compound  symmetry  system  functional  remark  result  expt.
CrMn2Al  P4/mmm  (110) surface plane, film thickness 6.0 Å  DFT-PBEsol  doubtful  calculated E_gap 0.00 eV  -
SrZn2O3  Immm  mercury substitutional on zinc (HgZn), substituted fraction x = 1/18  DFT (r2SCAN)  -  unit-cell edge length a 3.329 Å; cell parameter along the b axis 4.289 Å; cell length c 10.52 Å; doped-site bond distance d_avg, averaged over the 5 nearest neighbours 2.266 Å; volume change per atom 1.720 %  -
Nb2WAlC2  P63mc  neutral aluminum-on-tungsten antisite (AlW), 48-atom host supercell  HSE12s  -  density of states N(E) averaged over approximately EF ± 0.4 eV 0.296 states/eV per atom  -
AgS2  Fmmm  sheet, 1 layer  r²SCAN+rVV10  -  valence band maximum below the vacuum level 5.76 eV  -
Pd2NiAu  R-3m  (11-20) surface, 4.1 Å film  r²SCAN+rVV10  doubtful: it includes the strain energy of another functional's geometry  γ_surf 1.95 J m⁻²  -
ScAl2  P63/mmc  (10-10) surface plane, film thickness 13.8 Å  DFT (r2SCAN)  -  density of states N(E) averaged over approximately EF ± 0.2 eV 0.650 states/eV per atom  -
Fe5Ir  Cmmm  -  hybrid DFT (HSE06)  -  net magnetization 2.53 Bohr magnetons per atom  -
SrNiSi  P213  (001) surface plane, film thickness 9.4 Å  DFT-PBEsol  -  WF 3.25 eV  -
Ni2AgIn2  P-3m1  -  PET-OMat-S (machine-learned potential)  -  stiffness matrix element C44 26.74 GPa; Poisson's ratio νH in the Hill approximation 0.359; longitudinal sound speed in the polycrystalline material 3.947 km/s; transverse elastic wave velocity in the polycrystal 1.849 km/s; θD from elastic constants 238.4 K  -
Ca2SnO4  Pbam  -  hybrid DFT (HSE06)  -  calculated minimum direct band gap 4.608 eV  band gap 5.05 eV
ordered Sn0.5Ge0.5S0.25Te0.75  P-1  -  DFT-PBEsol  -  mean atomic volume 26.5 Å³/atom  -
Ca2Co3O5  Cmmm  -  DFT (r2SCAN)  -  mean atomic volume 11.7 Å³/atom  -